DFT results

At the PW91 level, Cd2AsCl in P3m1 (-1.2% biaxial strain in the (0001) plane) shows a strain energy of 2.459 meV atom⁻¹ and an average of the two in-plane principal stresses (tension taken as positive) of -0.937 GPa.
According to GFN1-xTB (tight binding), InGa2P2As in Imm2 (uniaxially strained by +2.4% along [100]) has a strain energy of 3.530 meV atom⁻¹ and a uniaxial normal stress (compression negative) of 1.959 GPa.